DFT results

| Formula | Space group | System | Functional | Remark | Result | experiment |
|---|---|---|---|---|---|---|
| Y₃Sc₄N₇ | I4mm, #107 | - | r2SCAN+D3(BJ) | - | theoretical widest gap in the density of states around EF 0.386 eV; theoretical occupied-unoccupied gap 0.386 eV | - |
| AgAl3 | Pmmn | (010) surface, 8.0 Å film | PET-MAD-S 1.6 (machine-learned potential) | - | surface energy γ 1.14 J/m² | - |
| Rh5Co8Ni3 | P3m1 | - | HISS | doubtful: the cell isn't fully relaxed | density of states within about 0.4 eV of the Fermi energy 0.309 states/eV per atom; spin polarization around the Fermi energy -18.27 %; maximum local spin moment 2.345 μB | - |
| ScZr12Al3 | P4/mmm | neutral Zr vacancy (site 1 of 5), 32-atom cell | r²SCAN | - | density of states within about 0.4 eV of the Fermi energy 1.041 states/eV per atom | - |
| wurtzite CdTe | P6₃mc, #186 | - | r²SCAN | - | elastic tensor component C44 11.34 GPa; Hill-averaged Poisson ratio 0.349; longitudinal acoustic velocity (polycrystalline average) 3.221 km/s; vt (polycrystal) 1.553 km/s; θD^el 158.4 K | CdTe (F-43m): Poisson's ratio 0.4; CdTe (cubic, F-43m): Debye temperature 162 K (300 K); CdTe (zincblende, F-43m): longitudinal speed of sound 3.4 km/s (300 K), transverse speed of sound 1.7 km/s (300 K) |
| Cd3Zn4Te7 | R3m | Ga substituting for Zn (site 4 of 4), 8.33% Ga | BLYP | - | theoretical occupied-unoccupied gap 0.000 eV | - |
| Ca₆Sc₂Cu₃Au₅ | I4mm, #107 | - | GGA-PBEsol | - | theoretical band gap Eg 0.00 eV | - |
| ordered Ta₁.₅Nb₀.₅O₃ | P1̄, #2 | - | r²SCAN | doubtful | average electron effective mass 2.25 m₀ | - |